Simulation summary

InSiTe₃ in C2/m, no. 12, at 300 kelvin / r2SCAN+rVV10 / lattice thermal conductivity within one 100 nm grain (a): 1.9 W/(m K) / lattice thermal conductivity within one 100 nm grain (b): 1.8 W/(m K) / lattice thermal conductivity within one 100 nm grain (c): 0.57 W/(m K)
CaZn2F6 in C2/m / HSE / electronic permittivity: 2.09 / refractive index: 1.45 / birefringence: 0.017 / reflectance below the gap: 0.033 / electronic polarisability: 7.76 Å³ per formula unit
Hg₃TeSe₂ in Cc, no. 9 / r2SCAN + spin-orbit coupling (remark: The undoped crystal's own electrons and holes change the coefficient by 10 μV/K or more up to 10¹⁹ per cm³ at 300 K, up to 10²⁰ at 600 K and up to 10²⁰ at 900 K, and the second set's often at heavier doping and lower temperature too. Those values, of which some even have their sign reversed, hang on the gap, and on giving electrons and holes the same relaxation time. r2SCAN can close a real gap. HSE06 gives these bands a gap of 0.01 eV) / undoped carriers of each sign (300 K): 3.2e+18 per cm³ / undoped carriers of each sign (600 K): 9.9e+18 per cm³ / undoped carriers of each sign (900 K): 2e+19 per cm³
Mg₂ZnF₆ in Pnnm, no. 58, p-type carriers / HSE06 + spin-orbit coupling (remark: The holes are so heavy that they may hop rather than move in bands, which the calculation assumes) / Seebeck coefficient at 600 K (doping 1e+18 per cm³): 837 μV/K / Seebeck coefficient at 600 K (doping 1e+19 per cm³): 638 μV/K / Seebeck coefficient at 600 K (doping 1e+20 per cm³): 440 μV/K / Seebeck coefficient at 600 K (doping 1e+21 per cm³): 239 μV/K
NaCa₂Al₂(PO₄)₂(OH)F₄·2H₂O in P2₁/m, no. 11 / r²SCAN / mean phonon frequency (Na): 207 cm-1 / mean phonon frequency (Ca): 215 cm-1 / mean phonon frequency (Al): 438 cm-1 / mean phonon frequency (H): 1687 cm-1 / mean phonon frequency (P): 648 cm-1 / mean phonon frequency (O): 510 cm-1
NH₄BeF₃ in P2₁/c, no. 14, p-type carriers / r2SCAN + spin-orbit coupling (remark: The holes are so heavy that they may hop rather than move in bands, which the calculation assumes) / Seebeck coefficient at 600 K (doping 1e+18 per cm³): 860 μV/K / Seebeck coefficient at 600 K (doping 1e+19 per cm³): 662 μV/K / Seebeck coefficient at 600 K (doping 1e+20 per cm³): 464 μV/K / Seebeck coefficient at 600 K (doping 1e+21 per cm³): 265 μV/K
IrGe in Pnma, no. 62 / r²SCAN (remark: without LO-TO splitting) / highest zone-center phonon: 263 cm-1
rock-salt LuBi / r2SCAN+rVV10 / mean on site force constant (Lu): 92 N/m / mean on site force constant (Bi): 112 N/m
Sr₃In₂O₆ in I4/mmm, no. 139 / r2SCAN + spin-orbit coupling / undoped Seebeck coefficient (a, 900 K): -304 μV/K / undoped Seebeck coefficient (c, 900 K): -878 μV/K
HoCrTeO₆ in P3̄1c, no. 163 / r2SCAN+U / nearest neighbours (Te–O): 1.93 Å / nearest neighbours (Cr–O): 1.99 Å / nearest neighbours (Ho–O): 2.28 Å
ZnAlBS₄ in I4̄, no. 82, electrons as charge carriers / HSE06 + spin-orbit coupling / Seebeck coefficient at 300 K (doping 1e+18 per cm³): -406 μV/K / Seebeck coefficient at 300 K (doping 1e+19 per cm³): -216 μV/K / Seebeck coefficient at 300 K (doping 1e+20 per cm³): -88 μV/K / Seebeck coefficient at 300 K (doping 1e+21 per cm³): -43 μV/K
monoclinic LaTaO₄, electrons as charge carriers / HSE06 + spin-orbit coupling / Seebeck coefficient at 300 K (doping 1e+18 per cm³): -648 μV/K / Seebeck coefficient at 300 K (doping 1e+19 per cm³): -451 μV/K / Seebeck coefficient at 300 K (doping 1e+20 per cm³): -260 μV/K / Seebeck coefficient at 300 K (doping 1e+21 per cm³): -89 μV/K
YSbS₃ in P2₁/m, no. 11, at 300 kelvin / r2SCAN+rVV10 / frequency below which heat is carried (50%): 47 cm-1 / frequency below which heat is carried (90%): 138 cm-1
cubic ZnIn₂S₄ / r²SCAN / band edge's slope at 300 K (conduction edge at a fixed lattice): -0.15 meV/K / band edge's zero point shift (conduction edge at a fixed lattice): -44 meV / band edge's shift at 300 K (conduction edge at a fixed lattice): -74 meV
L12 FeNi₃ in Pm3̄m, no. 221 / r²SCAN / highest mode slope: 3.0 cm-1/GPa / highest mode Gruneisen parameter: 2.16 / least Gruneisen parameter of modes from 50 cm-1: 1.8 / bulk modulus: 210 GPa
In2TeSe2 in I41md / r2SCAN and r2SCAN+rVV10 / static dielectric constant: 8.8